Calculated properties

We ran r²SCAN on monoclinic F<sub>6</sub>HfZn [#12] and found that its theoretical E<sub>g</sub> (direct) is 7.46 eV.

When monoclinic Cu<sub>3</sub>LiN<sub>2</sub>Na<sub>2</sub> [#12] is calculated with r²SCAN, the average volume per atom is 14.6 Å3/atom.

When Th2AgSb3 [P-4m2] is calculated with GGA-PBEsol, the theoretical E<sub>gap</sub> is 0.00 eV.

When Rb2Zn2AsP [P-6m2] is calculated with r²SCAN+rVV10 with independent particles and HSE06's gap, where absorption reaches 1 per μm, the photon energy at which the absorption coefficient reaches 1 μm⁻¹ is 1.24 eV.

When orthorhombic BaN<sub>2</sub>Si [#66] is calculated with r²SCAN, the density is 5.04 g/cc, the signed distance to the hull of all other phases (positive above) is 58 meV/atom and the crystal binding energy relative to isolated atoms is 5.39 eV atom⁻¹.

We ran r²SCAN on LiSrF3 [Pm-3m] and found that its ε<sub>∞</sub> is 2.33, its wavenumber of the softest optical phonon is 119 cm⁻¹ and its maximum zone-center phonon frequency with LO-TO splitting is 587 cm⁻¹.

We ran r²SCAN on SnSb2Te3 [P-3m1] and found that its ΔH<sub>f</sub> is -0.02 eV atom⁻¹.

We ran rev-vdW-DF2 on tetragonal CdHLaSr [#129] and found that its ΔH<sub>f</sub> is -0.41 eV atom⁻¹.

When rhombohedral LaO<sub>2</sub>Rb [#166] is calculated with HSE, the magnetic moment is 0.00 μB/atom.

When demicheleite-(I) (BiIS) is calculated with r²SCAN+rVV10, the density is 6.41 g/cc, the signed distance to the hull of all other phases (positive above) is 53 meV/atom and the crystal binding energy relative to isolated atoms is 2.81 eV atom⁻¹. As measured, it has a density of 6.75 g/cm³ (paraelectric phase I, X-ray density).

When NH4GeBr3 [R3] is calculated with r²SCAN+rVV10, the theoretical E<sub>gap</sub> is 1.78 eV.

We ran r²SCAN+rVV10 on tetragonal SiZr<sub>2</sub> [#140] and found that its spectral bandwidth of optical hyperbolicity is 0.00 eV, its chroma C* is 4, its L* is 76, its color coordinate a* is 4, its CIE b* is 0.00 and its smallest principal value of ħω_p is 2.81 eV.

When rhombohedral LiO<sub>3</sub>V [#161] is calculated with r²SCAN+rVV10, the magnetic moment is 0.00 μB/atom.

When cubic CuIn<sub>5</sub>S<sub>8</sub> [#216] is calculated with r²SCAN+rVV10, the density is 4.87 g/cc, the signed distance to the hull of all other phases (positive above) is -15 meV/atom and the crystal binding energy relative to isolated atoms is 3.75 eV atom⁻¹. Measurements on Cu0.5In2.5S4 (alloy, spinel, Fd-3m) find a density of 4.85 g/cm³ (X-ray density).

When orthorhombic AgGaSeTe [#33] is calculated with a fit to the RPA's screening (on r²SCAN's bands), the screening parameter μ is 1.19 Å⁻¹.

We ran r²SCAN on monoclinic I<sub>2</sub>Sn [#12] and found that its largest principal effective mass of holes is 2.10 m_e, its vertical energy spacing from the valence band edge to the next band below is 0.24 eV, its smallest vertical gap to the next band up among states near the conduction band edge is 0.53 eV, its smallest separation ΔE<sub>min</sub> to the next band for near-edge hole states is 0.10 eV and its average intralayer effective mass of electrons at the r²SCAN level is 0.23 m_e.

We ran an independent-particle absorption spectrum (r²SCAN, shifted to G0W0's gap) on OZn (gap: G0W0, wavelength: 589, thickness: 500) and found that its theoretical absorption onset offset E<sub>onset</sub> − E<sub>g</sub> is 0.01 eV and its birefringence at 589 nm is 0.008. Experimentally, OZn (P63mc) has a size of the birefringence of 0.016 (zincite, at 589 nm, uniaxial positive).

We ran rev-vdW-DF2 on InPbPSe [P3m1] and found that its ΔH<sub>f</sub> is -0.27 eV atom⁻¹.

We ran HSE on tetragonal InRbSe<sub>2</sub> [#140] and found that its theoretical E<sub>gap</sub> is 2.71 eV.

When orthorhombic CsHgScSe<sub>3</sub> [#63] is calculated with r²SCAN, the average volume per atom is 30.0 Å3/atom.

When tetragonal NiPdZn<sub>2</sub> [#123] is calculated with phonons alone in r²SCAN, at 300 K, the r2SCAN electron mean free path at 300 K is 27.6 nm.

When NaLiZn2Bi2 [P-3m1] is calculated with r²SCAN, the magnetic moment is 0.00 μB/atom.

When hexagonal La<sub>2</sub>O<sub>3</sub> [#164] is calculated with r²SCAN, the coherence fraction κ<sub>C</sub>/(κ<sub>P</sub> + κ<sub>C</sub>) at 300 K from r2SCAN BTE calculations is 7 %, the κ<sub>L</sub> anisotropy (max/min) at 300 K from the r²SCAN phonon BTE is 1.03, the lattice thermal conductivity along the least conductive direction at 300 K (BTE, r2SCAN) is 3.99 W/mK, the mean relative phonon linewidth at 300 K (BTE, r2SCAN) is 3.8 %, the maximum directional lattice thermal conductivity at 300 K from the Boltzmann transport equation with r2SCAN is 4.11 W/mK and the phonon mean-free-path at a normalised accumulated thermal conductivity of 0.5 at 300 K (Peierls–Boltzmann equation, r²SCAN) is 11.4 nm.

We ran GGA-PBE on Mg2Zr2S5 [P-3m1] and found that its magnetic moment is 0.00 μB/atom.

When monoclinic Ga<sub>2</sub>H<sub>2</sub>SbSr [#8] is calculated with r²SCAN, the density is 4.62 g/cc, the signed distance to the hull of all other phases (positive above) is 33 meV/atom and the crystal binding energy relative to isolated atoms is 2.89 eV atom⁻¹.

We ran r²SCAN on tetragonal Li<sub>5</sub>PtSr [#123] and found that its maximum phonon frequency ω<sub>max</sub> at the Gamma point (no NAC) is 404 cm⁻¹, its wavenumber of the softest optical phonon is 32 cm⁻¹ and its frequency of Sr vibrating in phase with its periodic images is 49 cm⁻¹.

We ran r²SCAN on trigonal O<sub>9</sub>Ti<sub>3</sub>Y<sub>2</sub> [#165] and found that its magnetic moment is 0.00 μB/atom.

When tetragonal LiNaSb<sub>2</sub>Zn<sub>2</sub> [#122] is calculated with r²SCAN, the average volume per atom is 21.8 Å3/atom.

When tetragonal Ce<sub>2</sub>N<sub>2</sub>Te [#139] is calculated with r²SCAN, the density is 7.08 g/cc, the signed distance to the hull of all other phases (positive above) is -149 meV/atom and the crystal binding energy relative to isolated atoms is 5.75 eV atom⁻¹.

We ran r²SCAN on K2O [P42/mnm] and found that its theoretical E<sub>gap</sub> is 0.98 eV.

When cubic Lu<sub>3</sub>MnPd<sub>4</sub> [#229] is calculated with r²SCAN, the average volume per atom is 18.7 Å3/atom.

We ran r²SCAN+D4 on rhombohedral Li<sub>2</sub>N<sub>7</sub>Ti<sub>3</sub> [#166] and found that its magnetic moment is 0.00 μB/atom.